Simulation summary

Crystal  Case  Theory  Remark  Relative free energy of the product complex (PC) at 25 °C, with the sum of the isolated reactants set to zero [kJ/mol]
Si-N bond breaking by H2PO4⁻ (aqueous, SiO_xN_y cluster model Si(OSiH3)3-NHSiH3)  associative pathway, 3 additional explicit waters, etchant concentration 1 mol/L  r2SCAN-D4/SMD//B3LYP-D4  this method missed its lab check  -12.7
HF2⁻-mediated Si–O bond breaking with NH4⁺ participation in the SiO2 model compound Si(OSiH3)(OH)2-OH in water  3 extra explicit H2O, [preassociated etchant] = 1 M, associative mechanism  LC-ωPBE-D3(BJ)/SMD//B3LYP-D4  this method missed its lab check  14.1